Calculated properties

When In3Cu2TiZr2 (Amm2, #38) is calculated with PET-OMat-S (machine-learned potential), the shear modulus (Hill average) is 45.32 GPa, the Young's modulus (Hill average) is 118.1 GPa, the Poisson's ratio (Hill average) is 0.303, the longitudinal speed of sound in a polycrystal is 4.592 km/s, the transverse speed of sound in a polycrystal is 2.441 km/s and the elastic Debye temperature is 303.5 K.